Computed values

We ran r2SCAN+rVV10 on a single CuInP2S6-type layer of CuInP2S6 (at +4% biaxial strain, uniform polarization reversal at fixed lattice, starting with the dipole pointing up, s is the path length over all atoms) (remark: not checked against measurements) and found that its energy relative to the start at s = 0.36 Å is 44.9 meV per 10-atom cell, its energy relative to the start at s = 0.79 Å is 190.4 meV per 10-atom cell, its energy relative to the start at s = 1.22 Å is 248.6 meV per 10-atom cell, its energy relative to the start at s = 1.55 Å is 250.7 meV per 10-atom cell, its energy relative to the start at s = 2.04 Å is 249.6 meV per 10-atom cell and its energy relative to the start at s = 2.34 Å is 247.9 meV per 10-atom cell.